Calculated properties

We ran r2SCAN meta-GGA on NiP (space group Cmc21) (slab: large) (remark: −0.76 eV on another face) and found that its Ead of S using r²SCAN is -0.52 eV.

We ran r2SCAN meta-GGA on RbBaTa2Nb3O9 (001) (space group P4mm) (slab: large) and found that its Ead of S using r²SCAN is -1.33 eV and its r2SCAN adsorption energy of H relative to that of S is 1.07 eV.

When RhIrP (space group F-43m) (slab: large) is calculated with r2SCAN meta-GGA (remark: −1.32 eV and −1.17 eV on other faces), the Ead of S using r²SCAN is -2.37 eV.

When LaCu11Ga (space group C2/m) is calculated with r2SCAN meta-GGA, the Ead of S using r²SCAN is -2.27 eV.

When CuPd7S8 (space group P2/m) is calculated with r2SCAN meta-GGA (remark: −0.03 eV and −0.36 eV on other faces), the Ead of S using r²SCAN is -0.44 eV.

We ran r2SCAN meta-GGA on Ag37Bi2 (0001) (space group P-3) and found that its Ead of S using r²SCAN is -0.59 eV.

We ran r2SCAN meta-GGA on iridium diboride (10-10) (space group P6_3/mmc) (slab: large) and found that its Ead of S using r²SCAN is -1.09 eV.

We ran r2SCAN meta-GGA on Ag3Hg (100) (space group Amm2) (slab: large) and found that its Ead of S using r²SCAN is -0.38 eV.

When dinickel germanide (space group Pnma) (slab: large) is calculated with r2SCAN meta-GGA (remark: −1.67 eV on another face), the Ead of S using r²SCAN is -1.18 eV.

When NiAu2O2 (100) (space group R-3m) (slab: large) is calculated with r2SCAN meta-GGA, the Ead of S using r²SCAN is -0.03 eV.